Within DFT (PBEsol), Fe3Si (triiron silicide) (Pm-3m) is found to have a calculated energy gap of 0.00 eV. Experimentally, Fe3Si (Fm-3m) has a band gap of 0 eV (metallic, no gap).

Within r2SCAN meta-GGA, a two-dimensional crystal of HfS2 (hafnium disulphide) is found to have an E_vac − E_CBM of 5.06 eV.

orthorhombic tin(II) fluoride was studied in DFT (PBEsol), where its heat of formation equals -2.28 eV atom⁻¹. Measurements on SnF2 (C2/c) find a formation enthalpy of -648.5 kJ/mol (298.15 K).

Within WC, HfGeO4 (hafnium germanate) (I-4m2) is found to have an elastic stiffness coefficient c33 of 234.5 GPa, an elastic stiffness coefficient c44 of 37.98 GPa, a ν (Hill average) of 0.361, a longitudinal acoustic velocity (polycrystalline average) of 5.959 km s⁻¹, a transverse sound velocity v_t of the polycrystalline aggregate of 2.777 km s⁻¹ and a Debye temperature from elastic constants of 401.0 K.